dehydroxylated pyrophyllite (Al₂Si₄O₁₁), -0.75% uniaxial strain along [010] / r2SCAN+D3(BJ) / largest Si–ligand distance in the first coordination shell: 1.636 Å / ⟨ε_⊥⟩: 0.175 %
Pb3Zn2Te5 [I-4m2] / PET-OMat-S (machine-learned potential) / volume: 40.0 Å3/atom